{"compound": "adsorbed silver cluster of 5 atoms on the clean Ti-terminated TiN(111) surface", "system": "lowest form found, unreacted with the surface", "method": "GGA-PBEsol", "remark": "the same calculation in r2SCAN+rVV10 missed its lab check; the slab's magnetism may be an artefact", "cluster binding energy per atom vs. separated adatoms on the surface (positive = bound) [eV]": 0.15, "formation energy per atom relative to the bulk metal [eV]": -0.34, "E_b = (E_slab + n E_atom − E_cluster/slab)/n [eV]": 3.42, "fragmentation energy into adsorbed clusters of 3 and 2 atoms [eV]": 0.28}
{"compound": "a 3-atom In cluster on bare ZrN(100)", "system": "lowest form found, unreacted with the surface", "method": "GGA-PBEsol", "remark": "the same calculation in r2SCAN+rVV10 missed its lab check", "cluster binding energy per atom vs. separated adatoms on the surface (positive = bound) [eV]": 0.34, "energy to remove one atom from the cluster as an isolated adatom [eV]": 0.39, "E_b = (E_slab + n E_atom − E_cluster/slab)/n [eV]": 2.71}
{"compound": "2-atom Sb nucleus on H-terminated Si(111) (1 H per top Si)", "system": "lowest form found, unreacted with the surface", "method": "GGA-PBEsol", "remark": "the same calculation in r2SCAN+rVV10 missed its lab check; rests on an intact structure that is metastable against reacting with the surface", "cluster binding energy per atom vs. separated adatoms on the surface (positive = bound) [eV]": 1.68, "energy to remove one atom from the cluster as an isolated adatom [eV]": 3.35, "E_b = (E_slab + n E_atom − E_cluster/slab)/n [eV]": 1.81}
{"compound": "supported Au_2 cluster on a single layer of WS2", "system": "lowest form found, unreacted with the surface", "method": "rev-vdW-DF2", "remark": "the same calculation in r2SCAN+rVV10 missed its lab check; a cluster changed between flat and heaped in this method", "cluster binding energy per atom vs. separated adatoms on the surface (positive = bound) [eV]": 1.00, "energy to remove one atom from the cluster as an isolated adatom [eV]": 2.00, "formation energy per atom relative to the bulk metal [eV]": 1.55, "E_b = (E_slab + n E_atom − E_cluster/slab)/n [eV]": 1.82}
{"compound": "a 4-atom Ag cluster on Ta(110)", "system": "lowest form found, unreacted with the surface", "method": "GGA-PBEsol", "remark": "the same calculation in r2SCAN+rVV10 missed its lab check", "cluster binding energy per atom vs. separated adatoms on the surface (positive = bound) [eV]": 0.04, "energy to remove one atom from the cluster as an isolated adatom [eV]": 0.08, "formation energy per atom relative to the bulk metal [eV]": -0.31, "E_b = (E_slab + n E_atom − E_cluster/slab)/n [eV]": 3.40, "fragmentation energy into adsorbed clusters of 2 and 2 atoms [eV]": 0.12}
{"compound": "Ta_2 cluster on the clean RuO2(110) surface", "system": "lowest form found, including any reaction with the surface", "method": "RPBE", "remark": "the same calculation in r2SCAN+rVV10 missed its lab check; it reacts with the surface, and a lower structure may well be missing; the slab's magnetism may be an artefact", "cluster binding energy per atom vs. separated adatoms on the surface (positive = bound) [eV]": -0.05, "formation energy per atom relative to the bulk metal [eV]": -2.88, "E_b = (E_slab + n E_atom − E_cluster/slab)/n [eV]": 10.35}
{"compound": "a 5-atom Cu cluster on bare Si0.5Ge0.5(100), with buckled dimers (p(2×2))", "system": "lowest form found, unreacted with the surface", "method": "rev-vdW-DF2", "remark": "the same calculation in r2SCAN+rVV10 missed its lab check; an atom lies within the surface; rests on an intact structure that is metastable against reacting with the surface", "cluster binding energy per atom vs. separated adatoms on the surface (positive = bound) [eV]": 0.55, "energy to remove one atom from the cluster as an isolated adatom [eV]": 0.49, "formation energy per atom relative to the bulk metal [eV]": 0.58, "E_b = (E_slab + n E_atom − E_cluster/slab)/n [eV]": 3.02, "fragmentation energy into adsorbed clusters of 3 and 2 atoms [eV]": 0.48}
{"compound": "Pt_5 cluster on the clean MgO(100) surface", "system": "lowest form found, unreacted with the surface", "method": "rev-vdW-DF2", "remark": "the same calculation in r2SCAN+rVV10 missed its lab check", "cluster binding energy per atom vs. separated adatoms on the surface (positive = bound) [eV]": 1.36, "energy to remove one atom from the cluster as an isolated adatom [eV]": 2.18, "formation energy per atom relative to the bulk metal [eV]": 1.89, "fragmentation energy into adsorbed clusters of 3 and 2 atoms [eV]": 3.13}
{"compound": "2-atom Sb cluster on a single sheet of h-BN", "system": "lowest form found, unreacted with the surface", "method": "GGA-PBEsol", "remark": "the same calculation in r2SCAN+rVV10 missed its lab check", "cluster binding energy per atom vs. separated adatoms on the surface (positive = bound) [eV]": 1.75, "energy to remove one atom from the cluster as an isolated adatom [eV]": 3.50, "E_b = (E_slab + n E_atom − E_cluster/slab)/n [eV]": 1.80}
{"compound": "a 2-atom Ni cluster on bare cubic TaN(100), distorted", "system": "lowest form found, unreacted with the surface", "method": "GGA-PBEsol", "remark": "the same calculation in r2SCAN+rVV10 missed its lab check; a soft, vacancy-free slab, unlike the real crystal", "cluster binding energy per atom vs. separated adatoms on the surface (positive = bound) [eV]": 0.42, "energy to remove one atom from the cluster as an isolated adatom [eV]": 0.84, "formation energy per atom relative to the bulk metal [eV]": 1.08, "E_b = (E_slab + n E_atom − E_cluster/slab)/n [eV]": 4.38}
{"compound": "3-atom molybdenum cluster on the (110) surface of tungsten", "system": "lowest form found, unreacted with the surface", "method": "r²SCAN+rVV10", "remark": "this method missed its lab check", "cluster binding energy per atom vs. separated adatoms on the surface (positive = bound) [eV]": 0.15, "energy to remove one atom from the cluster as an isolated adatom [eV]": 0.30, "formation energy per atom relative to the bulk metal [eV]": 0.60, "E_b = (E_slab + n E_atom − E_cluster/slab)/n [eV]": 5.39}
{"compound": "2-atom Mo cluster on Ru(0001), with a full layer of H in fcc hollows", "system": "lowest form found, including any reaction with the surface", "method": "r²SCAN+rVV10", "remark": "this method missed its lab check; it reacts with the surface, and a lower structure may well be missing", "cluster binding energy per atom vs. separated adatoms on the surface (positive = bound) [eV]": 0.74, "formation energy per atom relative to the bulk metal [eV]": 1.78, "E_b = (E_slab + n E_atom − E_cluster/slab)/n [eV]": 4.20}
{"compound": "a 2-atom Rh cluster on bare RuAl(110)", "system": "lowest form found, unreacted with the surface", "method": "r²SCAN+rVV10", "remark": "this method missed its lab check; the program warned about an electronic state; the slab's magnetism may be an artefact", "cluster binding energy per atom vs. separated adatoms on the surface (positive = bound) [eV]": 0.22, "energy to remove one atom from the cluster as an isolated adatom [eV]": 0.43, "formation energy per atom relative to the bulk metal [eV]": 0.75, "E_b = (E_slab + n E_atom − E_cluster/slab)/n [eV]": 5.04}
{"compound": "Ru3 adsorbed on CH3-terminated α-cristobalite SiO2(101) (4.9 Si-CH3/nm²)", "system": "lowest form found, unreacted with the surface", "method": "r²SCAN+rVV10", "remark": "this method missed its lab check; rests on an intact structure that is metastable against reacting with the surface", "cluster binding energy per atom vs. separated adatoms on the surface (positive = bound) [eV]": 1.79, "formation energy per atom relative to the bulk metal [eV]": 4.08, "E_b = (E_slab + n E_atom − E_cluster/slab)/n [eV]": 2.59}
{"compound": "a 5-atom Cu cluster on Ti(0001)", "system": "lowest form found, unreacted with the surface", "method": "GGA-PBEsol", "remark": "the same calculation in r2SCAN+rVV10 missed its lab check; a larger cell may hold a lower, longer shape; the program warned about an electronic state; the slab's magnetism may be an artefact", "cluster binding energy per atom vs. separated adatoms on the surface (positive = bound) [eV]": 0.21, "energy to remove one atom from the cluster as an isolated adatom [eV]": 0.23, "formation energy per atom relative to the bulk metal [eV]": -0.01, "E_b = (E_slab + n E_atom − E_cluster/slab)/n [eV]": 4.09, "fragmentation energy into adsorbed clusters of 3 and 2 atoms [eV]": 0.31}
{"compound": "5-atom Ni cluster on clean beta-phase Si3N4(0001)", "system": "lowest form found, unreacted with the surface", "method": "rev-vdW-DF2", "remark": "the same calculation in r2SCAN+rVV10 missed its lab check; the surface is metastable, as it has a lower form", "cluster binding energy per atom vs. separated adatoms on the surface (positive = bound) [eV]": 0.02, "formation energy per atom relative to the bulk metal [eV]": 0.33, "fragmentation energy into adsorbed clusters of 3 and 2 atoms [eV]": -0.16}
{"compound": "Pd_4 cluster on the clean GaN(10-10) surface", "system": "lowest form found, unreacted with the surface", "method": "rev-vdW-DF2", "remark": "the same calculation in r2SCAN+rVV10 missed its lab check", "cluster binding energy per atom vs. separated adatoms on the surface (positive = bound) [eV]": 0.35, "energy to remove one atom from the cluster as an isolated adatom [eV]": 0.67, "formation energy per atom relative to the bulk metal [eV]": 0.96, "E_b = (E_slab + n E_atom − E_cluster/slab)/n [eV]": 3.06, "fragmentation energy into adsorbed clusters of 2 and 2 atoms [eV]": 0.72}
{"compound": "Rh2/Rh(111)", "system": "lowest form found, unreacted with the surface", "method": "GGA-PBEsol", "remark": "the same calculation in r2SCAN+rVV10 missed its lab check", "cluster binding energy per atom vs. separated adatoms on the surface (positive = bound) [eV]": 0.35, "energy to remove one atom from the cluster as an isolated adatom [eV]": 0.69, "formation energy per atom relative to the bulk metal [eV]": 1.38, "E_b = (E_slab + n E_atom − E_cluster/slab)/n [eV]": 5.30}
{"compound": "W_4/1T-HfS2 (monolayer)", "system": "lowest form found, unreacted with the surface", "method": "r²SCAN+rVV10", "remark": "this method missed its lab check; rests on an intact structure that is metastable against reacting with the surface", "cluster binding energy per atom vs. separated adatoms on the surface (positive = bound) [eV]": 0.57, "energy to remove one atom from the cluster as an isolated adatom [eV]": 1.52, "formation energy per atom relative to the bulk metal [eV]": 3.45, "E_b = (E_slab + n E_atom − E_cluster/slab)/n [eV]": 4.90, "fragmentation energy into adsorbed clusters of 2 and 2 atoms [eV]": 3.78}
{"compound": "adsorbed ruthenium cluster of 4 atoms on the clean W-terminated WC(0001) surface", "system": "lowest form found, unreacted with the surface", "method": "r²SCAN+rVV10", "remark": "this method missed its lab check; a larger cell may hold a lower, longer shape", "cluster binding energy per atom vs. separated adatoms on the surface (positive = bound) [eV]": 0.24, "energy to remove one atom from the cluster as an isolated adatom [eV]": 0.27, "formation energy per atom relative to the bulk metal [eV]": 0.46, "E_b = (E_slab + n E_atom − E_cluster/slab)/n [eV]": 6.21, "fragmentation energy into adsorbed clusters of 2 and 2 atoms [eV]": 0.52}
{"compound": "supported Ti_2 cluster on a single layer of WSe2", "system": "lowest form found, unreacted with the surface", "method": "r²SCAN+rVV10", "remark": "this method missed its lab check", "cluster binding energy per atom vs. separated adatoms on the surface (positive = bound) [eV]": 0.45, "energy to remove one atom from the cluster as an isolated adatom [eV]": 0.90, "formation energy per atom relative to the bulk metal [eV]": 2.89, "E_b = (E_slab + n E_atom − E_cluster/slab)/n [eV]": 1.99}
{"compound": "W_3 cluster on the clean GaAs(110) surface", "system": "lowest form found, including any reaction with the surface", "method": "GGA-PBEsol", "remark": "the same calculation in r2SCAN+rVV10 missed its lab check; it reacts with the surface, and a lower structure may well be missing", "cluster binding energy per atom vs. separated adatoms on the surface (positive = bound) [eV]": 1.72, "formation energy per atom relative to the bulk metal [eV]": 2.47, "E_b = (E_slab + n E_atom − E_cluster/slab)/n [eV]": 6.67}
{"compound": "5-atom Mn cluster on the bare m-HfO2(-111) surface", "system": "lowest form found, unreacted with the surface", "method": "r²SCAN+rVV10", "remark": "this method missed its lab check; rests on an intact structure that is metastable against reacting with the surface; its magnetic state differs between methods", "cluster binding energy per atom vs. separated adatoms on the surface (positive = bound) [eV]": 0.63, "energy to remove one atom from the cluster as an isolated adatom [eV]": 0.89}
{"compound": "Co_3/1T-SnS2 (monolayer)", "system": "lowest form found, including any reaction with the surface", "method": "GGA-PBEsol", "remark": "the same calculation in r2SCAN+rVV10 missed its lab check; an atom lies within the surface; it reacts with the surface, and a lower structure may well be missing; its magnetic state differs between methods", "cluster binding energy per atom vs. separated adatoms on the surface (positive = bound) [eV]": 0.48, "formation energy per atom relative to the bulk metal [eV]": 0.24, "E_b = (E_slab + n E_atom − E_cluster/slab)/n [eV]": 5.58}
{"compound": "6-atom molybdenum nucleus on the clean α-Al2O3(0001) surface", "system": "lowest form found, unreacted with the surface", "method": "rev-vdW-DF2", "remark": "the same calculation in r2SCAN+rVV10 missed its lab check", "cluster binding energy per atom vs. separated adatoms on the surface (positive = bound) [eV]": 2.95, "formation energy per atom relative to the bulk metal [eV]": 2.23, "E_b = (E_slab + n E_atom − E_cluster/slab)/n [eV]": 4.53, "fragmentation energy into adsorbed clusters of 4 and 2 atoms [eV]": 3.57, "fragmentation energy into adsorbed clusters of 3 and 3 atoms [eV]": 3.30}
{"compound": "cluster of 6 Rh atoms on graphene", "system": "lowest form found, unreacted with the surface", "method": "GGA-PBEsol", "remark": "the same calculation in r2SCAN+rVV10 missed its lab check", "cluster binding energy per atom vs. separated adatoms on the surface (positive = bound) [eV]": 1.68, "energy to remove one atom from the cluster as an isolated adatom [eV]": 2.37, "formation energy per atom relative to the bulk metal [eV]": 2.65, "E_b = (E_slab + n E_atom − E_cluster/slab)/n [eV]": 4.02, "fragmentation energy into adsorbed clusters of 4 and 2 atoms [eV]": 3.51, "fragmentation energy into adsorbed clusters of 3 and 3 atoms [eV]": 4.07}
{"compound": "a 4-atom Cu cluster on bare CoSi2(111), ending in a Si-Co-Si trilayer", "system": "lowest form found, unreacted with the surface", "method": "r²SCAN+rVV10", "remark": "this method missed its lab check; the flat form isn't level", "cluster binding energy per atom vs. separated adatoms on the surface (positive = bound) [eV]": -0.48, "energy to remove one atom from the cluster as an isolated adatom [eV]": -0.43, "formation energy per atom relative to the bulk metal [eV]": -0.17, "E_b = (E_slab + n E_atom − E_cluster/slab)/n [eV]": 4.30}
{"compound": "a 4-atom Al cluster on monolayer 1T-PtSe2", "system": "lowest form found, unreacted with the surface", "method": "HSE06+D3(BJ)//r²SCAN+rVV10", "remark": "the same calculation in r2SCAN+rVV10 missed its lab check; rests on an intact structure that is metastable against reacting with the surface; the flat form isn't level", "cluster binding energy per atom vs. separated adatoms on the surface (positive = bound) [eV]": 0.55, "E_b = (E_slab + n E_atom − E_cluster/slab)/n [eV]": 2.49, "fragmentation energy into adsorbed clusters of 2 and 2 atoms [eV]": 1.42}
{"compound": "a 2-atom Nb cluster on monolayer MoS2", "system": "lowest form found, unreacted with the surface", "method": "r²SCAN+rVV10", "remark": "this method missed its lab check", "cluster binding energy per atom vs. separated adatoms on the surface (positive = bound) [eV]": 0.90, "energy to remove one atom from the cluster as an isolated adatom [eV]": 1.80, "formation energy per atom relative to the bulk metal [eV]": 3.23, "E_b = (E_slab + n E_atom − E_cluster/slab)/n [eV]": 3.53}
{"compound": "a 5-atom W cluster on monolayer MoSe2", "system": "lowest form found, unreacted with the surface", "method": "rev-vdW-DF2", "remark": "the same calculation in r2SCAN+rVV10 missed its lab check; rests on an intact structure that is metastable against reacting with the surface", "cluster binding energy per atom vs. separated adatoms on the surface (positive = bound) [eV]": 3.54, "energy to remove one atom from the cluster as an isolated adatom [eV]": 4.48, "fragmentation energy into adsorbed clusters of 3 and 2 atoms [eV]": 6.08}
{"compound": "a 5-atom Ti cluster on Cu(111)", "system": "lowest form found, unreacted with the surface", "method": "GGA-PBEsol", "remark": "the same calculation in r2SCAN+rVV10 missed its lab check", "cluster binding energy per atom vs. separated adatoms on the surface (positive = bound) [eV]": 0.95, "energy to remove one atom from the cluster as an isolated adatom [eV]": 1.17, "formation energy per atom relative to the bulk metal [eV]": 1.04, "E_b = (E_slab + n E_atom − E_cluster/slab)/n [eV]": 4.79, "fragmentation energy into adsorbed clusters of 3 and 2 atoms [eV]": 1.34}
{"compound": "4-atom tantalum cluster on the (110) surface of molybdenum", "system": "lowest form found, unreacted with the surface", "method": "GGA-PBEsol", "remark": "the same calculation in r2SCAN+rVV10 missed its lab check", "cluster binding energy per atom vs. separated adatoms on the surface (positive = bound) [eV]": 0.69, "energy to remove one atom from the cluster as an isolated adatom [eV]": 1.18, "formation energy per atom relative to the bulk metal [eV]": 0.54, "E_b = (E_slab + n E_atom − E_cluster/slab)/n [eV]": 8.40, "fragmentation energy into adsorbed clusters of 2 and 2 atoms [eV]": 1.47}